Computed values

According to r2SCAN ΔSCF on r2SCAN+rVV10 geometries, a surface Rh atom (bonded to 9 Rh, and to 2 C of the adsorbate; 0.2 Å above the adsorbate-free surface's top heavy atom; one of 2 alike) beside intact adsorbed CoCp2 on clean Rh(111) (areal coverage of 1.01 per square nanometer) (remark: its lab check passed, but had no case like this; partly dissociated, with a bond stretched by over 18%; includes a rearrangement of the slab) has a Rh 3d5/2 core-level binding energy relative to EF (calibrated against one experimental peak) of 307.20 eV, a Rh 3d5/2 CLS relative to the substrate component of -0.02 eV, an initial-state contribution to the substrate-referenced rhodium 3d5/2 binding-energy shift of -0.28 eV and a ΔBE_final(Rh 3d5/2) vs. substrate peak of 0.26 eV. At the r²SCAN level, a Ga atom (bonded to 4 O; 3.13 Å from the defect) at an O vacancy (charge 0; the missing O was bonded to 3 Ga; nearest metals Ga at 1.6 Å, Ga at 1.7 Å, Ga at 2.3 Å, Ga at 2.9 Å and Ga at 3.1 Å) in amorphous In-Ga oxide (In:Ga = 1:2) (remark: such values missed their lab check; a learned potential made the glass) shows a ⁷¹Ga NMR quadrupolar coupling parameter C_Q of 20.0 MHz and a quadrupolar asymmetry parameter ηQ of 0.89. According to r²SCAN, Ga on Zn's site next to N on O's site in wurtzite ZnO (space group P63mc) (charge 0, Cs symmetry, local vibrational mode: the highest of 4, mainly a stretch of Ga-N) (remark: its lab check passed, but had no case like this) has a harmonic ¹⁴N → ¹⁵N isotope shift for the defect N atom of -21.6 1/cm. At the r2SCAN+rVV10 on rev-vdW-DF2 geometries level, an ordered monolayer of the sulfonic acid C4H10O3S (R-SO3H → RSO3* + H*, R = butyl, H* on a surface anion) on bare rutile SnO2(110) (remark: not checked against measurements; sensitive to the slab's thickness; a small difference, which magnifies errors; at one density or more, not every molecule is bonded to the surface) shows a differential reaction energy per molecule from 3.11 to 4.66 molecules/nm² (negative = favorable) of -1.4 eV. At the RPBE//r2SCAN+rVV10 level, the reaction Hf(CH3)* + F* + CH4(g) → Hf(CH3)2* + HF(g) at a top Hf atom (originally bonded to 6 F) on (-111) surface of HfF4 (1.78 nm^2 surface supercell) (remark: not checked against measurements) shows a reaction energy for uptake of the ligand of 2.48 eV. At the transition-state theory on r2SCAN+rVV10 level, the reaction B-O + H2 → B-H + H-O of one molecule with one B-O bond in boron-doped amorphous silica (4 B per 15 Si, Si30B8O72 supercell) (site selected for a low-lying product state, B–O distance 1.38 Å, first shell of 3 O for the attacked B and 2 B for the leaving O, B–O–B = 130°) (remark: not checked against measurements; the glass is a bond-switching model; may be several orders of magnitude too high; no tunnelling or back reaction) shows a lg k at 25 °C (rate constant k in s⁻¹, reactant molecule already beside the bond) of -25.0 and a log10 per-bond rate (s⁻¹, equilibrated with 1 bar of gas, 25 °C) of -26.4. At the LAK on r2SCAN geometries level, an O atom (bonded to 2 In and 1 Zn; to 3 In and 1 Zn without the defect; 2.23 Å from the defect) at an O vacancy (charge +2; the missing O was bonded to 3 In; nearest metals In at 2.4 Å, In at 2.5 Å, In at 3.0 Å, Zn at 3.1 Å and In at 3.2 Å) in amorphous In-Ga-Zn-O (In:Ga:Zn = 3:1:1) (remark: such values missed their lab check; a learned potential made the glass) shows a ¹⁷O quadrupolar coupling constant C_Q of 2.74 MHz. According to r2SCAN+rVV10, a cluster of 2 In atoms on α-cristobalite SiO2(101) terminated by 2.4 OSi(CH3)3 and 2.4 OH groups per square nanometer (most stable structure located, not reacted with the substrate) (remark: this method missed its lab check; an atom lies within the surface; may include a change of the surface itself; includes the cost of raising sunken adatoms to the surface; the flat form isn't level) has an energy gain per atom on clustering of isolated adatoms (positive if clustering is favorable) of 0.31 eV and a detachment energy of one atom to an isolated adatom of 0.63 eV. According to ωB97M-V/SMD//B3LYP-D4, the first intermediate in the aqueous cleavage of the Si-N bond of Si(OH)2F-NHSiH3 (a cluster model of silicon nitride) by HF with H3PO4 (3 further explicit waters, etchant at 1 mol/L, its parts already together, associative path; at this point: adduct) has a Si(central)–N(leaving) Wiberg index of 0.43, an IAO-derived charge of the silicon center of 1.91 e and an IAO-derived partial atomic charge on the N being displaced of -0.95 e. According to HSE06 on r2SCAN geometries, an O atom (bonded to 4 Zn; 3.35 Å from the defect) at interstitial H (charge -1; as a hydroxyl; nearest metals Zn at 2.5 Å, Zn at 2.6 Å, Zn at 2.7 Å, In at 2.9 Å and Zn at 3.2 Å) in amorphous In-Zn-O with In:Zn = 1:1 (remark: such values missed their lab check; a learned potential made the glass; it may ionize in a larger cell; metals trap two of the electrons, and in HSE06 such forms are almost never as stable as charge +1) has a ¹⁷O quadrupolar coupling constant C_Q of 3.06 MHz. According to r2SCAN+rVV10, an N atom (in C9H17N2Zr; bonded to 2 C and Zr, and to In of the surface) of the adsorbed product of the step O-H* + ZrCp(NMe2)3 → O-Zr(C5H5)(NMe2)2* + HNMe2 on OH-terminated bixbyite In2O3(111) with a bridging OH density of 3.4 nm⁻² (areal coverage of 0.56 per square nanometer) (remark: the product may have lower forms) has an internuclear distance of the nitrogen-carbon bond of 1.47 Å, an internuclear distance of the nitrogen-zirconium bond of 2.19 Å, a N(adsorbate)-In(surface) bond distance of 2.44 Å and a z coordinate relative to the highest non-hydrogen atom of the slab without adsorbate of 0.8 Å. At the rev-vdW-DF2//r2SCAN+rVV10 level, the ligand transfer F* + AlCl(CH3)2 → CH3* + AlFCl(CH3), which hands CH3 to a top Zr atom (originally bonded to 5 F and 3 O; already with 2 CH3 in place of as many F) on fluorinated m-ZrO2(-111) with 18.0 F/nm² (1.33 nm^2 surface supercell) (remark: r2SCAN+rVV10 missed its lab check on barriers; a higher saddle may lie on the way; a surface atom is also pulled from its site; the barrier may be largely the molecule's release from another site; the starting surface has a lower form; the surface is metastable, as it has a lower form) shows an activation energy from the adsorbed state of 1.35 eV, a transition-state energy relative to the separated reactants of 0.22 eV, an activation energy of the reverse reaction, measured from the adsorbed products of 1.11 eV and an overall energy barrier, desorption included (largest energy rise from any state to any later state) of 2.11 eV. According to G0W0@ωB97X-D3(BJ)//ωB97X-D3(BJ), gaseous MgH (name: magnesium monohydride) (remark: not checked against measurements) has an electron binding energy of occupied level 1, numbered downward from the highest with degenerate levels taken together of 7.1 eV, an electron binding energy of occupied level 2, numbered downward from the highest with degenerate levels taken together of 9.9 eV and an electron binding energy of occupied level 3, numbered downward from the highest with degenerate levels taken together of 10.8 eV. According to rev-vdW-DF2 with HSE06 band edges, iron replacing zinc in MgZn3Se4 (space group No. 215) (atomically ordered alloy, each species in equilibrium with its pure elemental phase) (remark: not checked against measurements) has a ΔHf (EF = E_VBM + Eg/2) of 1.56 eV and a lowest-formation-energy charge state at midgap of 0.00 e. According to r2SCAN-D4//ωB97X-D3(BJ), the prereaction complex for the ligand exchange RhF6(g) + Zn(C2H5)2(g) → Rh(C2H5)F5(g) + Zn(C2H5)F(g) (total spin 3/2) (remark: not checked against measurements) has a 298 K enthalpy referenced to the isolated reactants of -289.9 kJ/mol. At the BEEF-vdW on rescaled rev-vdW-DF2 geometries level, Ir substituting for one Ta atom in the first layer of the Ta(110) surface (remark: the same calculation in rev-vdW-DF2 missed its lab check on pure metals) shows an Ir_Ta defect formation energy with chemical potentials from solid Ir and solid Ta of -1.73 eV and a segregation energy relative to the equivalent site 4.6 Å below the surface (negative if this site is favored) of 0.10 eV.